DFT results

r2SCAN+U run on monoclinic Ba1 Co1 O4 Pt1 (space group P21/m) finished: volume = 14.5 Å³ per atom
r2SCAN+rVV10 run on triclinic Cd6 Ge6 Li1 Na11 S24 (space group P1) finished: volume = 24.5 Å³ per atom
r2SCAN+rVV10 run on Pd5As3 (space group P21/m) finished: density = 9.82 g/cm³, energy above competing phases = 41 meV/atom, cohesive energy = 4.27 eV/atom, states at Fermi level = 0.38 per eV per atom
r2SCAN+rVV10 run on InHfSbS5 (space group Cm) finished: net moment = 0.00 μB per atom
DFT (r2SCAN) run on orthorhombic Bi1 Mo1 Nb5 Sb1 (space group Pmm2), (100)-oriented surface finished: surface energy = 1.99 J/m²
G0W0 with the Wannier-Mott model (from r2SCAN) run on Be15SiB2C6 (space group P-4m2) (remark: with the binding by the Wannier-Mott model) finished: energy of the lowest direct exciton by G0W0 and the Bethe-Salpeter equation = 1.32 eV
r2SCAN+U+rVV10 run on monoclinic F4 Fe1 Nb1 O2 (space group C2) finished: volume = 13.2 Å³ per atom
r2SCAN+rVV10 run on orthorhombic Bi1 F7 Ru1 (space group Pnnm), NSP calculation finished: volume = 12.9 Å³ per atom
DFT (r2SCAN) run on monoclinic In2 Mg4 O8 (space group Cm) finished: volume = 11.0 Å³ per atom
r2SCANh run on trigonal Al2 O6 W1 (space group P-31m) finished: volume = 9.2 Å³ per atom
the RPA on the bulk modulus (on r2SCAN's orbitals) run on rhombohedral Hg1 Rh1 Y1 Zn3 (space group R3m) finished: bulk modulus by the RPA = 109 GPa
r2SCAN+rVV10 run on orthorhombic As1 In1 Se3 (space group Pnma) finished: energy of formation = -0.35 eV per atom
r2SCAN+rVV10 run on YPt2P2 (space group I4/mmm), no spin finished: volume = 16.7 Å³ per atom
r2SCAN+DMFT at 600 K with a fixed double counting, paramagnetic run on Mn2HgCd (space group P4/mmm), double counting: fixed, bands: r2scan, kelvin: 600 finished: paramagnet's gap by DMFT = 0.0 eV, paramagnet's largest lasting local moment along one axis by DMFT = 3.54 μB, largest instantaneous local moment along one axis by DMFT = 3.66 μB
r2SCANh run on Pb5Ta4O15 (space group P-3m1) finished: calculated least direct gap = 4.02 eV, density = 10.29 g/cm³
DFT (r2SCAN) run on orthorhombic C2 Mn2 Mo1 (space group Cmcm) finished: energy of formation = -0.02 eV per atom
DFT (r2SCAN) run on orthorhombic Al1 B12 La4 Mn3 Si4 (space group C222), (110)-oriented surface finished: surface energy = 1.53 J/m²
r2SCAN+DMFT at 600 K with a fixed double counting, paramagnetic run on Fe8CoRuRh6 (space group Pm-3m), double counting: fixed, bands: r2scan, kelvin: 600 finished: paramagnet's gap by DMFT = 0.0 eV, paramagnet's largest lasting local moment along one axis by DMFT = 2.70 μB, largest instantaneous local moment along one axis by DMFT = 2.90 μB
r2SCAN+rVV10 run on NaScTe2 (space group R-3m) finished: density = 4.71 g/cm³, cohesive energy = 4.00 eV/atom
DFT (r2SCAN) run on monoclinic Fe1 Nb5 O14 (space group C2/m) finished: largest atomic moment = 3.41 μB, magnetisation = 0.00 T, lead of parallel spins over the best other order = -458 meV per magnetic atom
r2SCAN+U run on triclinic F4 Pt1 Ti1 (space group P-1) (remark: the magnetic order is undecided) finished: net moment = 0.02 μB per atom
DFT-PBEsol run on CrPoI (space group P21/m) finished: magnetisation μ0M in PBEsol = 0.00 T
DFT (r2SCAN) run on Sr6C (space group C2/m) finished: volume = 46.6 Å³ per atom
DFT (r2SCAN) run on Ga7Ge2 (space group Fmm2) finished: density = 5.75 g/cm³, energy above competing phases = 41 meV/atom, cohesive energy = 3.03 eV/atom, states at Fermi level = 0.16 per eV per atom
DFT (r2SCAN) run on orthorhombic O32 Ru15 (space group Fmmm) finished: largest atomic moment = 0.90 μB, magnetisation = 0.02 T, size of the spin polarisation at Fermi level = 9 %
DFT (r2SCAN) run on hexagonal C2 Mg19 N8 S2 Te1 (space group P63/mmc) finished: energy of formation = -0.81 eV per atom
r2SCAN+rVV10 run on monoclinic Se1 Si1 Te1 (space group C2/m) finished: volume = 31.6 Å³ per atom
r2SCAN+U run on cubic Ni2 O1 (space group Pn-3m) finished: net moment = 0.00 μB per atom
hybrid DFT (HSE06) run on monoclinic F1 O4 Rh3 (space group Cm) finished: calculated band gap = 2.14 eV
r2SCAN+U run on triclinic Co1 Cu1 F6 Rb1 (space group P1) finished: volume = 14.9 Å³ per atom
DFT (r2SCAN) run on orthorhombic Fe1 Rh1 Si1 (space group Pnma) finished: volume = 12.9 Å³ per atom
DFT (r2SCAN) run on triclinic Cu1 O6 S2 Sr1 (space group P-1) finished: volume = 13.7 Å³ per atom